Crystal, System, Functional, Remark, Result
amorphous In-Zn oxide (In:Zn = 2:1), "O atom (bonded to 4 In; 3.32 Å from the defect) at interstitial H (charge +1; as a hydroxyl; nearest metals Zn at 2.4 Å, In at 2.6 Å, In at 2.8 Å, In at 2.9 Å and In at 3.0 Å)", LAK on r2SCAN geometries, such values missed their lab check; a learned potential made the glass; the structure isn't a minimum in HSE06, ¹⁷O QCC (C_Q) -3.45 MHz
a-InGaZnO (In:Ga:Zn = 5:1:3), "O atom (bonded to 3 In at 2.05 to 2.16 Å), defect-free, quenched sample 6", LAK on r2SCAN geometries, such values missed their lab check; a learned potential made the glass, ¹⁷O QCC (C_Q) 5.13 MHz
glassy Ga2O3, "O atom (bonded to 2 Ga; to 3 Ga without the defect; 2.49 Å from the defect) at an O vacancy (charge +2; the missing O was bonded to 2 Ga; nearest metals Ga at 2.5 Å, Ga at 2.9 Å, Ga at 3.2 Å, Ga at 3.4 Å and Ga at 3.6 Å)", HSE06 on r2SCAN geometries, such values missed their lab check; a learned potential made the glass; includes a lasting rearrangement of the glass, ¹⁷O QCC (C_Q) 5.66 MHz
amorphous In-Zn-O with In:Zn = 1:1, "O atom (neighbours In at 2.07 Å (which has 4 O), In at 2.08 Å (5 O), In at 2.14 Å (6 O), In at 2.43 Å (6 O); 2.52 Å from the defect) at an O vacancy holding two H (charge 0; as two H on metals; the missing O was bonded to 2 In and 2 Zn; nearest metals Zn at 2.0 Å, In at 2.1 Å, Zn at 2.5 Å, In at 2.7 Å and In at 3.4 Å)", HSE06 on r2SCAN geometries, "such values missed their lab check; a learned potential made the glass; the structure isn't a minimum in HSE06; the sign means little, as η is near 1", ¹⁷O QCC (C_Q) -2.06 MHz; ηQ 0.92
amorphous Ga-Zn-O with Ga:Zn = 1:2, "O atom (bonded to 4 Zn at 1.94 to 2.10 Å), defect-free, quenched sample 3", r2SCAN with semicore states, such values missed their lab check; a learned potential made the glass, ¹⁷O QCC (C_Q) -2.01 MHz
amorphous In-Ga-O with In:Ga = 1:5, "O atom (bonded to 3 Ga; 3.29 Å from the defect) at an O vacancy holding one H (charge +1; as H on metal; the missing O was bonded to 1 In and 2 Ga; nearest metals Ga at 1.8 Å, In at 2.3 Å, Ga at 3.0 Å, Ga at 3.6 Å and Ga at 3.7 Å)", LAK on r2SCAN geometries, such values missed their lab check; a learned potential made the glass; includes a lasting rearrangement of the glass, ¹⁷O QCC (C_Q) 5.26 MHz
glassy InGaZnO4, "O atom (bonded to 1 In and 1 Ga; to 2 In and 1 Ga without the defect; 1.67 Å from the defect) at interstitial H (charge +1; as a hydroxyl; nearest metals Ga at 2.5 Å, Ga at 2.5 Å, In at 2.8 Å, In at 2.8 Å and Ga at 3.2 Å)", DFT-r2SCAN, "such values missed their lab check; a learned potential made the glass; includes a lasting rearrangement of the glass; the sign means little, as η is near 1", ¹⁷O QCC (C_Q) 5.34 MHz; ηQ 0.94
a-InGaZnO (In:Ga:Zn = 3:2:1), "O atom (bonded to 3 In; 2.72 Å from the defect) at an O vacancy holding one H (charge -1; as H on metal; the missing O was bonded to 4 In; nearest metals In at 1.9 Å, In at 2.1 Å, In at 2.4 Å, In at 2.9 Å and Ga at 3.5 Å)", HSE06 on r2SCAN geometries, "such values missed their lab check; a learned potential made the glass; it may ionize in a larger cell; metals trap two of the electrons, and in HSE06 such forms are almost never as stable as charge +1", ¹⁷O QCC (C_Q) 6.57 MHz
a-InGaZnO (In:Ga:Zn = 3:1:1), "O atom (bonded to 3 In; 2.87 Å from the defect) at interstitial H (charge +1; as a hydroxyl; nearest metals In at 2.4 Å, Zn at 2.5 Å, Zn at 2.6 Å, In at 2.6 Å and In at 2.6 Å)", DFT-r2SCAN, such values missed their lab check; a learned potential made the glass, ¹⁷O QCC (C_Q) 4.92 MHz; ηQ 0.75
amorphous In-Ga-O with In:Ga = 2:1, "O atom (bonded to 3 In and 1 Ga at 1.86 to 2.38 Å), defect-free, quenched sample 8", r2SCAN with semicore states, "such values missed their lab check; a learned potential made the glass; the sign means little, as η is near 1", ¹⁷O QCC (C_Q) -2.24 MHz
a-InGaZnO (In:Ga:Zn = 2:3:1), "O atom (bonded to 2 Ga and 1 Zn; 2.57 Å from the defect) at interstitial H (charge -1; as H on metal; nearest metals Ga at 1.7 Å, Zn at 1.8 Å, Ga at 2.7 Å, Ga at 3.1 Å and In at 3.2 Å)", HSE06 on r2SCAN geometries, such values missed their lab check; a learned potential made the glass; usually not the lowest form at this charge, ¹⁷O QCC (C_Q) 5.78 MHz
amorphous Ga-Zn-O with Ga:Zn = 5:1, "O atom (bonded to 3 Ga; 3.12 Å from the defect) at an O vacancy (charge 0; the missing O was bonded to 3 Ga and 1 Zn; nearest metals Ga at 1.4 Å, Ga at 1.8 Å, Zn at 2.6 Å, Ga at 2.8 Å and Ga at 3.5 Å)", HSE06 on r2SCAN geometries, such values missed their lab check; a learned potential made the glass; includes a lasting rearrangement of the glass, ¹⁷O QCC (C_Q) 4.97 MHz
amorphous In-Ga-O with In:Ga = 1:1, "O atom (bonded to 1 In and 2 Ga; 3.78 Å from the defect) at interstitial H (charge +1; as a hydroxyl; nearest metals In at 2.5 Å, Ga at 2.5 Å, Ga at 2.7 Å, Ga at 3.1 Å and Ga at 3.1 Å)", LAK on r2SCAN geometries, such values missed their lab check; a learned potential made the glass; includes a lasting rearrangement of the glass, ¹⁷O QCC (C_Q) 4.72 MHz
a-InGaZnO (In:Ga:Zn = 5:1:6), "O atom (bonded to 1 In and 3 Zn; 3.38 Å from the defect) at interstitial H (charge -1; as H on metal; nearest metals Zn at 1.7 Å, In at 1.9 Å, Zn at 2.2 Å, Zn at 3.3 Å and In at 3.5 Å)", LAK on r2SCAN geometries, such values missed their lab check; a learned potential made the glass; usually not the lowest form at this charge, ¹⁷O QCC (C_Q) 2.61 MHz
a-InGaZnO (In:Ga:Zn = 1:4:1), "O atom (bonded to 3 Ga; 3.64 Å from the defect) at an O vacancy (charge +2; the missing O was bonded to 1 In, 2 Ga and 1 Zn; nearest metals Ga at 1.9 Å, Zn at 2.2 Å, In at 2.3 Å, Ga at 2.4 Å and Ga at 3.5 Å)", LAK on r2SCAN geometries, such values missed their lab check; a learned potential made the glass; includes a lasting rearrangement of the glass, ¹⁷O QCC (C_Q) 4.66 MHz
a-InGaZnO (In:Ga:Zn = 1:3:6), "O atom (bonded to 3 In and 1 Zn; 3.84 Å from the defect) at an O vacancy holding one H (charge +1; as H on metal; the missing O was bonded to 1 Ga and 3 Zn; nearest metals Zn at 1.7 Å, Zn at 2.1 Å, Ga at 2.7 Å, Zn at 2.7 Å and Ga at 3.5 Å)", DFT-r2SCAN, such values missed their lab check; a learned potential made the glass, ¹⁷O QCC (C_Q) 4.59 MHz; ηQ 0.46